Calculated properties

[TASK on r²SCAN geometries] cubic BN (F-43m) with a 3.12% Se fraction on the N sublattice (2.7×10²¹ cm⁻³), periodically repeated neutral dopants, lattice constants fixed at the undoped r2SCAN values, no SOC (remark: not checked against measurements): band velocity relative to the undoped band's (corrected for the array's band folding, at the Fermi surface) = 0.99, spectral weight kept by the unfolded band (at the Fermi surface) = 83 %, share of the band on Se (at the Fermi surface) = 6.2 %, share of the band on the replaced atom before doping (at the Fermi surface) = 1.2 %